Calculated properties

Crystal  Case  Method  Remark  Initial-state Hf 4f binding-energy shift caused by the defect (one atom 1.9 Å from the defect's centre) [eV]  Initial-state Hf 4f binding-energy shift caused by the defect (one atom 2.0 Å from the defect's centre) [eV]  Initial-state O 1s binding-energy shift caused by the defect (one atom 2.3 Å from the defect's centre) [eV]  Initial-state O 1s binding-energy shift caused by the defect (one atom 2.4 Å from the defect's centre, the 4th highest in value of 4 sorts there) [eV]  Initial-state O 1s binding-energy shift caused by the defect (one atom 2.4 Å from the defect's centre, the 3rd highest in value of 4 sorts there) [eV]  Initial-state O 1s binding-energy shift caused by the defect (one atom 2.4 Å from the defect's centre, the 2nd highest in value of 4 sorts there) [eV]
a-HfO$_2$-coated a-Al$_2$O$_3$  interstitial H (charge -1; 0.2 Å into the amorphous HfO2 from the interface; nearest its centre are H at 0.0 Å, Hf at 1.9 Å and Hf at 2.0 Å) in a stack  PBEsol on HSE06 geometries  atoms' shifts narrowly missed their lab check; one small model of the interface; includes a wider rearrangement of the stack  -0.53  -0.21  -0.13  -0.50  -0.42  -0.16